Calculated properties

Formula  Space group  Case  Method  Remark  Result
monoclinic HgTe$_{3}$Zn$_{2}$  Cc, monoclinic  -  r²SCAN+rVV10  -  root mean square displacement (RMSD) of Hg along the crystallographic a axis at 298 K 0.162 Å; rms vibrational amplitude of Hg in the b direction at 298 K 0.164 Å; Hg c-axis RMS displacement at 298 K 0.168 Å; root mean square displacement (RMSD) of Zn along the crystallographic a axis at 298 K 0.132 Å; rms vibrational amplitude of Zn in the b direction at 298 K 0.130 Å; Zn c-axis RMS displacement at 298 K 0.131 Å
gallium(010)–rutile-structured titanium dioxide (100) interface  -  -  r²SCAN+rVV10  this method failed a lab check: a work of adhesion's change between two substrates  W$_{sep}$ 0.82 J m-2; W$_{ad}$ (capped at 2γ_metal) 0.82 J m-2
monoclinic Na$_{2}$O$_{6}$OsTl$_{3}$  C2/m, monoclinic  -  r²SCAN  -  T$_{C}$ 148 K; spin wave stiffness D 589 meV Å²; exchange stiffness coefficient 1.3 pJ/m
monoclinic IrPt$_{5}$  C2/m, monoclinic  193Ir Mössbauer spectrum  r²SCAN  -  quadrupolar splitting for Ir -0.31 mm/s; EFG V$_{zz}$ (Ir) -1.98 ×10²¹ V/m²; η$_{Q}$(Ir) 0.38
Y2PtAu  P21/m  197Au Mössbauer spectrum  r²SCAN  -  quadrupolar splitting for Au 1.91 mm/s; EFG V$_{zz}$ (Au) 16.3 ×10²¹ V/m²; η$_{Q}$(Au) 0.82
YPd$_{3}$/In$_{2}$AsP(001) Schottky junction  -  -  r²SCAN with HSE06 band edges  this method failed its lab check  Schottky barrier height for electrons -0.20 eV; Schottky barrier height for holes 0.96 eV
tetragonal Ge$_{4}$IrLa$_{2}$Pd$_{3}$  P$\bar{4}$m2, tetragonal  -  r²SCAN  -  EFG V$_{zz}$ (Ir) -8.82 ×10²¹ V/m²; η$_{Q}$(Ir) 0.00
orthorhombic AuGe$_{2}$Pd$_{8}$  Immm, orthorhombic  197Au Mössbauer spectrum  r²SCAN  -  quadrupolar splitting for Au 0.32 mm/s; EFG V$_{zz}$ (Au) 2.97 ×10²¹ V/m²; η$_{Q}$(Au) 0.12